Simulation summary

Within PBEsol on HSE06 geometries, the N(As)–O(As) center in zinc-blende GaAs (charge 0, spin 1/2, about Cs symmetry, nucleus: As with 4 Ga at 2.45 to 2.48 Å, 5.65 Å from the atom with the most spin) (remark: this charge is never the stable one) is found to have a C_Q(⁷⁵As) of 18.9 MHz and a local spin population from Voronoi analysis of 0.017 electrons.